Simulation summary

| Crystal | Space group | Case | Method | Remark | Result |
|---|---|---|---|---|---|
| Cd4Ti8N7 | R-3m | - | r2SCAN meta-GGA | - | E_form -1.46 eV per atom |
| orthorhombic CrSbSe3 (chromium antimony triselenide) | #62 | - | r2SCAN+rVV10 | - | volume 23.5 Å3/atom |
| HgAl2TeSe3 | P1 | - | r2SCAN+rVV10 | - | mass per unit volume 5.39 g cm⁻³; energy above the lowest-energy combination of other phases 43 meV per atom; cohesive energy 3.41 eV per atom |
| tetragonal Hf4Ta4Si9As3SeS3 | #99 | - | r2SCAN meta-GGA | - | mass per unit volume 8.79 g cm⁻³; energy above the lowest-energy combination of other phases 26 meV per atom; cohesive energy 5.82 eV per atom; density of states at the Fermi level 0.19 per eV per atom |
| tetragonal Ag4PbMg13In2Te20 | #82 | - | r2SCAN+rVV10 | - | modulus of rigidity (G) 13 GPa |
| In2SnSe | I-42d | - | r2SCAN+rVV10 | - | E_form -0.28 eV per atom |
| Ni13Cu2Ge5 | P4/m | - | r2SCAN meta-GGA | - | mass per unit volume 9.32 g cm⁻³; energy above the lowest-energy combination of other phases 16 meV per atom; cohesive energy 4.59 eV per atom; density of states at the Fermi level 0.34 per eV per atom |
| rhombohedral TlAcS2 | #166 | - | HSE06 hybrid DFT | - | calculated lowest direct bandgap 2.85 eV; calculated SOC-corrected band gap 2.71 eV |
| cubic Ca3GaO | #221 | (100) slab | r2SCAN meta-GGA | - | γ_surf 0.77 J/m2 |
| monoclinic Na3Sr2CaIn3O9 | #5 | (191) slab | r2SCAN meta-GGA | - | γ_surf 0.70 J/m2 |
| Cs2NaYH3F3 | P4/mmm | - | r2SCAN meta-GGA | - | mass per unit volume 3.83 g cm⁻³; energy above the lowest-energy combination of other phases 39 meV per atom; cohesive energy 3.61 eV per atom |
| Re2PtC | P63/mmc | - | r2SCAN meta-GGA | - | E_form 0.33 eV per atom |
| Ti5Os8Sn3 | Pm-3m | (110) surface | r2SCAN+rVV10 | may be polar | γ_surf 2.87 J/m2 |
| triclinic MgFe5V6O24 | #1 | - | r2SCAN+U | - | E_form -2.11 eV per atom |
| trigonal BiIF2 | #164 | - | r2SCAN+rVV10 | - | modulus of rigidity (G) 22 GPa; elastic modulus 58 GPa |
| monoclinic Ca3Mg5F16 | #13 | - | HSE06 hybrid DFT | - | calculated band gap 9.34 eV |
| triclinic La7Cu8GaO16 | #2 | - | r2SCANh | - | magnetization M 0.00 μ_B/atom |
| monoclinic PbCdV2O8 | #12 | - | r2SCAN+U | - | magnetization M 0.00 μ_B/atom |
| LiGeS | R-3m | - | r2SCAN meta-GGA | - | magnetization M 0.00 μ_B/atom |
| scandium aluminate perovskite | #62 | - | HSE06 hybrid DFT | - | calculated lowest direct bandgap 6.75 eV |
| AlN | P6cc | - | r2SCAN meta-GGA | - | magnetization M 0.00 μ_B/atom |
| rhombohedral Sc7MoBr12 | #148 | - | HSE06 hybrid DFT | - | calculated band gap 0.37 eV |
| tetragonal CaCu16Be7SnSi7Te32 | #111 | - | HSEsol | - | mass per unit volume 5.67 g cm⁻³; energy above the lowest-energy combination of other phases 44 meV per atom |
| monoclinic La2MgHfO6 | #14 | (10-1) slab | r2SCAN meta-GGA | - | γ_surf 1.35 J/m2 |
| Rh2FeAl | Fm-3m | - | r2SCAN meta-GGA | - | E_form -0.72 eV per atom |
| monoclinic Ag2PbO2 (silver plumbite) | #15 | - | r2SCAN meta-GGA | - | high-frequency dielectric constant ε∞ (r2SCAN) 6.84 |
| triclinic HfTa5O8(PO4)2(P2O7)F3 | #2 | - | r2SCAN+rVV10 | - | bulk modulus B 47 GPa |
| zinc-blende AlP | F-43m | (110) surface | r2SCAN meta-GGA | - | γ_surf 1.04 J/m2 |
| rhombohedral Ta10Se5S14 | #146 | - | r2SCAN+rVV10 | the magnetic order is undecided | magnetization M 0.00 μ_B/atom |
| rhombohedral MgZn3O4 | #160 | - | r2SCAN+rVV10 | - | volume 11.7 Å3/atom |
| half-Heusler ZrNiSb | - | (100) slab, spin polarisation off | r2SCAN meta-GGA | - | γ_surf 1.30 J/m2 |
| Al2W3O12 | Pbcn | - | r2SCAN meta-GGA | - | volume 15.4 Å3/atom |